[DFT (PBEsol)] Zr4AuGaN2 (P-6m2): average DOS within approximately ±0.4 eV of the Fermi level = 0.487 states/eV per atom
[BLYP] CaNiSb2 (P4/nmm), point defect Sb_Ni⁰, calculated in a cell of 32 atoms: average DOS within approximately ±0.4 eV of the Fermi level = 0.515 states/eV per atom
[HSE06 hybrid DFT] Ti3SnO8 (P2), point defect P_O (site 2 of 4), 1/16 substitution: theoretical largest energy gap near the Fermi level = 1.688 eV, theoretical electronic gap between occupied and empty levels = 0.000 eV
[SevenNet-l3i5 (machine-learned potential)] NaRuPb2O6 (P2_1/c), (001) facet, t_film = 8.1 Å (remark: doubtful: the cells may differ in a second way, such as a distortion that only some of them made, so their differences needn't come from the stated change): surface energy γ = 0.37 J/m²
[rVV10] MnS2O6F2 (P-3), point defect Mn_S⁰, 33-site supercell, all Δμ = 0 relative to the elemental phases: formation enthalpy = -0.63 eV
[EAM (force field)] ZrCuAl (P-62m), (10-10) surface, 17.0 Å film: surface energy γ = 1.90 J/m²
[r2SCAN meta-GGA] Sr2AuP (R3m): theoretical band gap = 0.60 eV
[DFT (PBEsol)] La2CoCuO6 (R-3), (11-20) facet, t_film = 8.2 Å: work function φ = 5.33 eV
[N12] NbCrPt6 (P4/mmm), point defect H_i⁰, calculated in a cell of 32 atoms: average DOS within approximately ±0.4 eV of the Fermi level = 0.764 states/eV per atom, spin polarization near EF = 54.15 %, net spin magnetisation per cell = 14.73 Bohr magnetons, maximum local spin moment = 3.153 Bohr magnetons
[r2SCAN meta-GGA] Co2NiAl4 (R3m): mean atomic volume = 12.7 Å3/atom
[r²SCAN+rVV10] In2Sb2SeS (Pm): theoretical band gap = 1.13 eV
[DFT-LDA] CoNi (P-6m2), (11-20) facet, t_film = 7.3 Å: average DOS within approximately ±0.2 eV of the Fermi level = 1.467 states/eV per atom, spin polarization near EF = -79.61 %, maximum local spin moment = 1.889 Bohr magnetons